First-principles data

formula	symmetry	case	theory	remark	effective mass of electrons [m0]	experimental value
Cs5CoSeO2	#123	-	r2SCAN	-	0.62	-
Rb2LiScH6	#225	-	r2SCAN	-	0.96	-
Ag2Zn2AlGaSe6	#1	-	PBEsol	doubtful: the gap is so narrow that the bands may be inverted	0.07	-
Li3YAs2	#164	same cell size and shape as Li3AcAs2	HSE06	-	0.39	-
Ga7AlSe8	#156	-	rVV10	-	0.08	-
Zr2SnS6	#164	(0001) biaxial strain, ε = -2.4%	AK13	-	0.73	-
CaB2Se4	#66	-	MS-PBEl	-	0.54	-
Pb2HfZrO6	#225	same cell size and shape as Pb2HfTiO6	r2SCAN	-	0.27	-
sinoite (disilicon dinitride oxide)	-	-	HSE06	-	0.46	-
Na4Cu2PSb	#38	-	PBEsol	-	0.25	-
CTe2	P42/mnm	-	PBEsol+D3	doubtful	0.48	-
In3Ga5Se5S3	#156	pressure: 0.5 GPa	r2SCAN+D3(BJ)	-	0.16	-
Ge2SeTe	-	sheet, +3% uniaxial strain along a shortest lattice vector	HSE06	-	0.10	-
layered lithium chromite	-	-	PBEsol+U	not the ground state	1.41	-
As2SSe2	#166	-	rev-vdW-DF2	-	0.11	-
Zr3Pt4As4	I-42m	-	r2SCAN	-	0.16	-
RbLaS2	#166	same cell size and shape as RbLaSe2	PBEsol	-	0.76	-
Cd3GeO4	P1	-	PBEsol	-	0.31	-
Cs2KRbMg2Cd2Sb4	#42	uniaxial [100] strain of +1.2%	r2SCAN	-	0.18	-
Rb3NbSe2Te2	#42	-	r2SCAN+rVV10+SOC	-	0.99	-
delafossite YCuO2	#166	(0001) biaxial strain, ε = +1%	PBEsol	-	0.65	-
Ba2PbTe3	P-3m1	-	TPSS	-	0.26	-
SrSn3Ti4O12	#38	pressure: 8 GPa	PBEsol	doubtful	0.85	-
cinnabar (mercury(II) sulfide)	-	pressure: 1.5 GPa	PBEsol+D3(BJ)	-	0.70	HgS (sphalerite, F-43m) at ambient pressure: electron mass = 0.045 m_e